Crystal & Symmetry & Theory & V/N [Å3/atom] \\
\hline
CsGaSiO4 & P63 & r2SCAN meta-GGA & 17 \\
Y3Mg3Co & #227 & r2SCAN meta-GGA & 25 \\
K2CuP & #63 & r2SCAN+rVV10 & 25 \\
ordered Cs0.5K0.5BH4 & #166 & r2SCAN meta-GGA & 14 \\